Relaxed structures from a DFT study of Cl on C's site next to Ti on Si's site in SiC (P63mc); 4H polytype, on the quasi-cubic site of C and the quasi-cubic site of Si

They can include metastable forms, forms that only their symmetry keeps from distorting, and reference structures, such as a clean host or a free molecule. Many lattices were held, and may come from another functional. Learned potentials proposed many of the starting structures, and made any amorphous part.

A supercell with the defect (79 C, 1 Cl, 79 Si and 1 Ti atoms, charge +2, net moment 1 μB), relaxed in HSE06:
160
Lattice="-6.1558 10.6622 0 7.6948 -2.6655 -10.0772 -12.3116 -5.3311 0" pbc="T T T"
Cl -10.786 2.674 -8.338
C -6.174 -5.307 -8.195
C -3.055 -5.306 -8.197
C -7.7 -2.667 -8.193
C -4.618 -2.664 -8.193
C 1.519 -2.658 -8.186
C 4.58 -2.662 -8.199
C -1.532 -2.646 -8.186
C -9.221 -0.024 -8.195
C -6.15 0 -8.191
C -3.074 -0.003 -8.184
C 0.003 0.006 -8.185
C 3.076 -0.002 -8.184
C -1.537 2.646 -8.187
C -7.657 2.671 -8.193
C -4.597 2.667 -8.192
C 1.539 2.669 -8.184
C -6.158 5.331 -8.189
C -3.083 5.329 -8.193
C -0.012 5.302 -8.2
Si -0.009 -3.553 -7.555
Si -6.171 -3.515 -7.553
Si -3.06 -3.507 -7.558
Si -7.667 -0.919 -7.553
Si -4.612 -0.888 -7.56
Si -6.102 1.771 -7.553
Si -3.074 1.767 -7.554
Si 3.074 1.776 -7.556
Si -4.62 4.44 -7.557
Si -1.57 4.401 -7.561
Si -3.132 7.101 -7.559
Si -4.613 -5.885 -7.462
Si -1.529 -0.874 -7.545
Si 1.528 -0.883 -7.547
Si 4.602 -0.882 -7.545
Si -8.936 1.612 -7.46
Si 0.003 1.769 -7.547
Si 1.539 4.43 -7.544
Si -7.679 4.451 -7.541
Si -0.296 6.938 -7.463
C -7.69 -6.223 -5.663
C -9.233 -3.553 -5.664
C -6.16 -3.552 -5.661
C -3.083 -3.551 -5.668
C -10.774 -0.883 -5.662
C -7.695 -0.89 -5.662
C -4.624 -0.892 -5.67
C -12.328 1.769 -5.662
C -9.22 1.773 -5.661
C -6.151 1.776 -5.661
C -3.08 1.775 -5.663
C -7.694 4.444 -5.655
C -4.619 4.442 -5.663
C -1.543 4.443 -5.672
C -10.772 4.459 -5.66
C -6.16 7.107 -5.664
C -3.08 7.105 -5.672
C -1.534 -0.882 -5.64
C 1.532 -0.884 -5.642
C 0 1.771 -5.642
Si -10.773 2.667 -5.055
Si -6.175 -5.317 -5.018
Si -7.698 -2.666 -5.03
Si -4.619 -2.66 -5.034
Si -1.542 -2.665 -5.044
Si -9.232 -0.022 -5.019
Si -6.153 -0.002 -5.033
Si -3.089 -0.002 -5.049
Si 0.001 0.002 -4.989
Si 3.081 0.002 -5.046
Si -7.668 2.68 -5.016
Si -4.61 2.668 -5.032
Si -1.544 2.669 -5.049
Si 1.542 2.668 -5.044
Si -9.211 5.347 -5.019
Si -6.148 5.337 -5.032
Si -3.082 5.33 -5.039
Si -0.004 5.307 -5.021
Si -4.617 7.993 -5.047
Si -1.563 8.007 -5.021
C -9.202 -5.339 -3.173
C -10.764 -2.639 -3.168
C -6.166 -0.002 -3.15
C -3.11 -0.008 -3.17
C -10.773 2.663 -3.176
C -1.547 2.69 -3.171
C -3.076 5.332 -3.155
C -7.715 7.977 -3.167
C -4.596 7.979 -3.174
C -7.695 -2.665 -3.144
C -4.621 -2.667 -3.149
C -12.314 0 -3.148
C -9.233 0.008 -3.148
C -13.847 2.663 -3.148
C -7.693 2.667 -3.144
C -4.619 2.666 -3.144
C -12.302 5.33 -3.147
C -9.235 5.324 -3.147
C -6.154 5.331 -3.145
C 0.007 -0.003 -3.028
Si -1.635 0.941 -2.558
Si -10.673 -4.389 -2.536
Si -7.678 -4.441 -2.514
Si -12.31 -1.778 -2.525
Si -9.224 -1.764 -2.512
Si -6.156 -1.776 -2.516
Si -3.082 -1.78 -2.528
Si -13.853 0.886 -2.519
Si -10.773 0.888 -2.522
Si -7.694 0.893 -2.515
Si -4.638 0.89 -2.518
Si -9.234 3.55 -2.521
Si -15.387 3.554 -2.527
Si -12.307 3.553 -2.522
Si -6.153 3.558 -2.512
Si -3.086 3.567 -2.519
Si -10.766 6.221 -2.516
Si -7.697 6.206 -2.514
Si -4.609 6.212 -2.519
Si -6.154 8.778 -2.538
C -10.563 -4.334 -0.689
Ti -0.049 0.033 -0.684
C -1.751 1.006 -0.681
C -6.148 8.668 -0.69
C -12.307 -1.779 -0.629
C -6.154 -1.774 -0.621
C -9.21 -1.735 -0.619
C -13.848 0.888 -0.625
C -10.776 0.891 -0.628
C -7.702 0.903 -0.624
C -4.665 0.887 -0.621
C -9.24 3.54 -0.628
C -15.382 3.553 -0.629
C -12.302 3.552 -0.627
C -6.158 3.557 -0.618
C -3.095 3.582 -0.622
C -13.8 6.218 -0.621
C -10.755 6.217 -0.623
C -7.712 6.183 -0.621
C -4.601 6.196 -0.622
C -9.233 8.882 -0.63
Si -7.689 -2.664 -0.006
Si -10.737 -2.639 -0.029
Si -12.311 0.003 -0.012
Si -9.23 0.023 -0.004
Si -6.185 0.002 -0.004
Si -3.139 -0.002 -0.027
Si -13.843 2.664 -0.011
Si -10.772 2.659 -0.001
Si -7.696 2.67 -0.002
Si -4.626 2.666 -0.004
Si -1.563 2.707 -0.024
Si -15.339 5.339 -0.028
Si -12.284 5.328 -0.008
Si -9.237 5.308 -0.005
Si -6.155 5.328 -0.004
Si -3.077 5.334 -0.009
Si -10.776 7.992 -0.011
Si -7.705 7.956 -0.031
Si -4.601 7.964 -0.028
